{"compound": "SrCaPtGa", "space_group": "Amm2, orthorhombic", "method": "r²SCAN", "Sr 4d PDOS at EF (states/eV/Sr atom)": 0.47, "Ca 3d PDOS at EF (states/eV/Ca atom)": 0.39, "Pt 5d PDOS at EF (states/eV/Pt atom)": 0.22, "Ga 4s PDOS at EF (states/eV/Ga atom)": 0.038, "Ga 4p PDOS at EF (states/eV/Ga atom)": 0.72}
{"compound": "PtSO4 (platinum(II) sulfate)", "space_group": "Cc, monoclinic", "method": "r²SCAN+rVV10 shifted to the HSE06 gap", "photon energy at which the direct absorption coefficient reaches 1 μm⁻¹ [eV]": 3.90, "theoretical absorption onset energy minus bandgap [eV]": 0.29, "photon energy at which the direct absorption coefficient reaches 10 μm⁻¹ [eV]": 4.38, "direct contribution to the absorption coefficient at 589 nm [per μm]": 0.00, "theoretical maximum power conversion efficiency of a 0.5 μm thick solar cell from direct absorption [%]": 0.2}
{"compound": "C20H8Cl2N4O4", "space_group": "P21/c, monoclinic", "method": "r²SCAN+rVV10", "electron occupation of the 2p subshell per nitrogen atom": 3.6, "nitrogen 2p band centre (filled states only, valence band top at zero) [eV]": -4.37, "electron occupation of the 3p subshell per chlorine atom": 5.1, "chlorine 3p band centre (filled states only, valence band top at zero) [eV]": -2.44}
{"compound": "AgMnO3", "space_group": "Im-3, cubic", "method": "r²SCAN+U", "average QTAIM atomic volume of Ag [Å³]": 13.2, "average QTAIM atomic volume of Mn [Å³]": 7.1, "average QTAIM atomic volume of O [Å³]": 10.5}